Calculated properties

Q: What does GGA-PBEsol give for CrIr3 (P63/mmc) (+2.25% uniaxial strain along [0001])?
A: The average transverse strain is -0.473 %.

Q: What does HSE give for Ca2TiO4 (No. 91) ([001] axis strained uniaxially by +1%)?
A: The average transverse strain is -0.349 %.

Q: What does r²SCAN give for Ru2RhNi2Ga5 (No. 166) ([0001] axis strained uniaxially by +1%)?
A: The average transverse strain is -0.294 %.

Task: estimate the r²SCAN result for MoB (I41/amd) (+3% uniaxial strain along [001]).
Answer: average transverse strain -0.701 %

Q: What does GGA-PBEsol give for Rh4NiCu (No. 156) ([0001] axis strained uniaxially by -1.6%)?
A: The average transverse strain is 0.477 %.

Q: What does HSE give for Hf2Ni2AlAs (No. 122) ([001] axis strained uniaxially by -1%)?
A: The average transverse strain is 0.259 %.

Q: What does r²SCAN give for CaNiN (P4/mmm) (-0.8% uniaxial strain along [001])?
A: The average transverse strain is 0.124 %.

Task: estimate the HSE result for Rb3Cs3Cd6AsP5 (No. 157) ([1-100] axis strained uniaxially by -0.75%).
Answer: average transverse strain 0.189 %

Q: What does r²SCAN give for Hf2Zr2N3 (No. 160) ([0001] axis strained uniaxially by -0.8%)?
A: The average transverse strain is 0.203 %.

Q: What does GGA-PBEsol give for MnCoFe2 (No. 123) ([001] axis strained uniaxially by -0.75%)?
A: The average transverse strain is 0.319 %.

Q: What does r²SCAN give for Nb5Ir4Pd (No. 123) ([001] axis strained uniaxially by -1%)?
A: The average transverse strain is 0.312 %.

Q: What does r²SCAN give for Ti2PtNiSi2 (R3m) (-1.2% uniaxial strain along [11-20])?
A: The average transverse strain is 0.348 %.

Q: What does r²SCAN give for ScNiGa (No. 189) ([1-100] axis strained uniaxially by +1.5%)?
A: The average transverse strain is -0.528 %.

Q: What does r²SCAN give for NbRu3 (No. 139) ([001] axis strained uniaxially by -2.4%)?
A: The average transverse strain is 0.900 %.

Task: estimate the r²SCAN result for HfTiGe (No. 189) ([11-20] axis strained uniaxially by +2%).
Answer: average transverse strain -0.560 %

Q: What does r²SCAN give for Pd5Ag2Te (No. 107) ([001] axis strained uniaxially by +2.4%)?
A: The average transverse strain is -1.125 %.

Task: estimate the r²SCAN result for Ti5TaSb2 (No. 115) ([001] axis strained uniaxially by -2%).
Answer: average transverse strain 0.562 %

Task: estimate the HSE result for RbCuMnTe2 (No. 119) ([001] axis strained uniaxially by +2.4%).
Answer: average transverse strain -0.453 %

Task: estimate the r²SCAN result for HfCo2NiSi5 (P3m1) (-1.6% uniaxial strain along [0001]).
Answer: average transverse strain 0.545 %

Task: estimate the r2SCAN+rVV10 result for HfNbS4 (No. 164) ([1-100] axis strained uniaxially by +2.4%).
Answer: average transverse strain -0.458 %

Q: What does r2SCAN+rVV10 give for Hf2TaS2Se4 (No. 156) ([0001] axis strained uniaxially by -0.8%)?
A: The average transverse strain is 0.047 %.

Task: estimate the GGA-PBEsol result for NpCl3 (No. 176) ([0001] axis strained uniaxially by +0.5%).
Answer: average transverse strain -0.208 %

Task: estimate the GGA-PBEsol result for LiIO3 (No. 173) ([0001] axis strained uniaxially by -1%).
Answer: average transverse strain 0.108 %

Task: estimate the r²SCAN result for Ta8Hg (No. 139) ([110] axis strained uniaxially by +2.4%).
Answer: average transverse strain -0.759 %